When the β polymorph of Ga₂O₃ (C2/m) with 6.3×10²⁰ cerium atoms per cm³ in place of 1.67% of its gallium atoms (uncharged dopants in a regular array, each next to 6 oxygen atoms, r2SCAN lattice as before doping, SOC ignored) is calculated with LAK on r2SCAN geometries (remark: not checked against measurements; dopant states pin the Fermi level, so the carrier count is an estimate), the cerium character of the conduction band edge is 0.3 % and the CB edge exchange splitting (minority spin minus majority spin) is 0.002 eV.